Simulation summary

AMSET without the carriers' screening of phonons (r2SCAN's bands fitted to HSE06's, with spin-orbit coupling) run on chalcopyrite magnesium silicon arsenide finished: fraction of electron scattering due to polar phonons in the pure crystal at 900 K = 93 %, ratio of the maximum n-type power factor along the best axis to the worst-axis power factor at the same carrier concentration (AMSET, 900 K) = 1.4, maximum n-type power factor along the best axis at 900 K (AMSET) = 40.1 μW/(cm K²), electrical conductivity σ calculated with AMSET for 10¹⁹ cm⁻³ electron doping at 900 K = 84 S/cm, electron drift mobility μ computed using AMSET at a carrier density of 10¹⁹ cm⁻³ and 900 K = 52 cm2/V·s
r2SCAN run on Ca2In5Bi intermetallic in P4/mmm finished: bulk modulus K = 43 GPa
DD-r2SCANH with spin-orbit coupling run on Li2Ga2SiS6 in Fdd2 finished: calculated bandgap = 5.00 eV
r2SCAN run on Sc2In2S in R-3m finished: magnetic moment = 0.00 μB/atom
HSE06, on the structure from r2SCAN+rVV10, of the electrons alone, at long wavelengths run on YAlCO in R-3m finished: HSE06 birefringence = 0.153, n (HSE06) = 2.459
r2SCAN run on yttrium rhodium germanide (Y2RhGe) in Amm2 finished: formation energy per atom = -0.92 eV atom⁻¹
r2SCAN run on Sc3ZrN3 in C2/m, (102) surface finished: surface energy σ = 1.45 J m-2
r2SCAN run on La3CoZn intermetallic in P21/m, (10-1) slab finished: surface energy σ = 0.76 J m-2
r2SCAN+rVV10 run on Ca3SbP in Pm-3m finished: bulk modulus K = 42 GPa
Boltzmann equation in r2SCAN+rVV10 run on defect chalcopyrite manganese gallium sulfide finished: wave-like tunneling fraction of the lattice thermal conductivity at 300 K from the Boltzmann transport equation with r2SCAN = 0.68 %, mean relative phonon linewidth at 300 K (BTE, r2SCAN) = 0.92 %
r2SCAN run on strontium gallium nitride (Sr3Ga3N5) in P-1 finished: ρ_calc = 5.34 g/cc, signed distance to the hull of all other phases (positive above) = -2 meV atom⁻¹, atomization energy per atom = 4.21 eV atom⁻¹; vs observed: density = 5.322 g/cm³ (triclinic, calculated from X-ray cell)
r2SCAN+rVV10 run on InSb2Te4 in R-3m finished: CIELAB a* − b* = 6.7
HSE06 run on CaIn2O4 (calcium indium oxide) in Fd-3m finished: magnetic moment = 0.00 μB/atom
r2SCAN+rVV10 run on CrPt5 intermetallic in Cmmm finished: G-modulus = 86 GPa, Young's modulus = 231 GPa
r2SCAN+rVV10 run on SSe3Sr4 in Pm-3m finished: formation energy per atom = -2.40 eV atom⁻¹
r2SCAN run on Ag2MgS3SeSi in Cm, (001) slab (remark: may be polar) finished: surface energy σ = 1.03 J m-2